DFT results

Calculations on the (010) face of Zn2Cd2MgS5 (space group No. 8) (7.9 Å film) with DFT (r2SCAN) yield a CBM depth below vacuum of 3.66 eV.

Calculations on the (010) face of YHOS (space group No. 11) (3.9 Å film) with r2SCAN+D3(BJ)-ATM yield a CBM depth below vacuum of 1.86 eV.